Calculations on HfO4Te in Cmmm with PBEsol yield a lowest optical phonon at the zone centre (negative if imaginary) of -216.7 cm⁻¹. Calculations on magnesium tin nitride (MgSnN2) in P3m1 with PBEsol yield a lowest optical phonon at the zone centre (negative if imaginary) of 125.2 cm⁻¹. Calculations on BGaNP in R3m with PBE+D3(BJ) yield a lowest optical phonon at the zone centre (negative if imaginary) of 171.7 cm⁻¹. With PBEsol, we obtain for antifluorite dilithium sulfide (-1% biaxial strain in the (001) plane) a lowest optical phonon at the zone centre (negative if imaginary) of 343.6 cm⁻¹, a mean electronic relative permittivity of 3.977, a long-wavelength refractive index (mean over directions) of 1.994 and a birefringence (extraordinary less ordinary index) of 0.003. Calculations on CuAu-I Ga0.5Al0.5As (+2% uniaxial strain along [001], other dimensions held) with PET-OMat-S (machine-learned potential) yield a lowest optical phonon at the zone centre (negative if imaginary) of 89.49 cm⁻¹. With LDA, we obtain for ZnSiN2 in P-6m2 a lowest optical phonon at the zone centre (negative if imaginary) of -384.6 cm⁻¹. When SrTiO3 (Pm-3m) is measured, the electronic permittivity is 6.2 (square of refractive index). When SrTiO3 (cubic perovskite, Pm-3m) is measured, the refractive index is 2.38 (single crystal, n0). When SrTiO3 (phase not stated) is measured, the size of the birefringence is 0.0024 (single crystal, fully 18O-substituted, approximate low-temperature maximum, under 1.40 kV/cm along [110], rotating analyzer). With PBE, we obtain for SrTiO3 in P4mm a lowest optical phonon at the zone centre (negative if imaginary) of -69.27 cm⁻¹, a mean electronic relative permittivity of 5.993, a long-wavelength refractive index (mean over directions) of 2.448 and a birefringence (extraordinary less ordinary index) of -0.101. Calculations on MgHg4S5 in R3m with MACE-MPA-0 (machine-learned potential) yield a lowest optical phonon at the zone centre (negative if imaginary) of 20.82 cm⁻¹. With MACE-MPA-0+D3(BJ) (machine-learned potential), we obtain for O6PbSrTi2 in P4mm a lowest optical phonon at the zone centre (negative if imaginary) of -87.69 cm⁻¹. With MACE-MPA-0+D3(BJ) (machine-learned potential), we obtain for Au2Li7N3 in R-3m a lowest optical phonon at the zone centre (negative if imaginary) of -212.9 cm⁻¹. Calculations on In3NP2 in P3m1 with PBE yield a lowest optical phonon at the zone centre (negative if imaginary) of 43.79 cm⁻¹. Calculations on K2AuPCl6 in Fm-3m with PET-OMat-S (machine-learned potential) yield a lowest optical phonon at the zone centre (negative if imaginary) of -39.41 cm⁻¹. Calculations on O6Sr2TiZr in Amm2 with MACE-MPA-0 (machine-learned potential) yield a lowest optical phonon at the zone centre (negative if imaginary) of 62.33 cm⁻¹. Calculations on TiCu in P-6m2 with PBEsol yield a lowest optical phonon at the zone centre (negative if imaginary) of 122.5 cm⁻¹. Calculations on CSi2 in Imm2 with GFN1-xTB (tight binding) yield a lowest optical phonon at the zone centre (negative if imaginary) of 181.6 cm⁻¹. Calculations on cuprite dicopper oxide (-1.5% uniaxial strain along [001]) with PBE+D3(BJ) yield a lowest optical phonon at the zone centre (negative if imaginary) of 63.41 cm⁻¹. With LDA, we obtain for BiSScTe2 in R3m a lowest optical phonon at the zone centre (negative if imaginary) of 41.98 cm⁻¹. With PBEsol, we obtain for MoSi2-type CuHf2 in I4/mmm (+0.8% biaxial strain in the (001) plane) a lowest optical phonon at the zone centre (negative if imaginary) of 125.8 cm⁻¹. With SevenNet-0 (machine-learned potential), we obtain for In3Br2I in P-6m2 a lowest optical phonon at the zone centre (negative if imaginary) of 15.43 cm⁻¹. With SevenNet-l3i5 (machine-learned potential), we obtain for LaLuO2S in P3m1 (-1.5% biaxial strain in the (0001) plane) a lowest optical phonon at the zone centre (negative if imaginary) of 40.77 cm⁻¹. With AM05, we obtain for CsCl-type MgPd in Pm-3m (+2% uniaxial strain along [001]) a lowest optical phonon at the zone centre (negative if imaginary) of 250.5 cm⁻¹. With SevenNet-0 (machine-learned potential), we obtain for Cd2MgS4Zn in Pmmm a lowest optical phonon at the zone centre (negative if imaginary) of -92.22 cm⁻¹. Calculations on PSN (Pb2ScNbO6) in P4/mmm with SevenNet-l3i5 (machine-learned potential) yield a lowest optical phonon at the zone centre (negative if imaginary) of -223.2 cm⁻¹. With PET-OMat-S (machine-learned potential), we obtain for NbRu2Ti in P4/mmm (-2.25% uniaxial strain along [110]) a lowest optical phonon at the zone centre (negative if imaginary) of 128.6 cm⁻¹. Calculations on AsGaInSb in Pmm2 (+1.5% biaxial strain in the (001) plane) with PET-OMAD-S (machine-learned potential) yield a lowest optical phonon at the zone centre (negative if imaginary) of 49.96 cm⁻¹. Calculations on As5In6P in P3m1 (+1.2% biaxial strain in the (0001) plane) with PET-OMAD-S (machine-learned potential) yield a lowest optical phonon at the zone centre (negative if imaginary) of 28.49 cm⁻¹. Calculations on HfW3Si8 in Cmmm with PET-OMAD-S (machine-learned potential) yield a lowest optical phonon at the zone centre (negative if imaginary) of 105.8 cm⁻¹. With PET-OMat-S (machine-learned potential), we obtain for B2C6Cs in Amm2 a lowest optical phonon at the zone centre (negative if imaginary) of -48.58 cm⁻¹. With PBEsol, we obtain for AlCoNi in F-43m a lowest optical phonon at the zone centre (negative if imaginary) of 226.0 cm⁻¹. With PET-OMat-S+D3(BJ) (machine-learned potential), we obtain for BiCuOSe in P4/nmm (at 8 GPa) a lowest optical phonon at the zone centre (negative if imaginary) of 69.04 cm⁻¹. Calculations on In2AlP2Sb in Imm2 (-0.75% biaxial strain in the (100) plane) with PBEsol yield a lowest optical phonon at the zone centre (negative if imaginary) of 48.42 cm⁻¹. Calculations on silver gallate (AgGaO2) in R-3m (on the lattice of AgInO2) with r2SCAN yield a lowest optical phonon at the zone centre (negative if imaginary) of 73.32 cm⁻¹.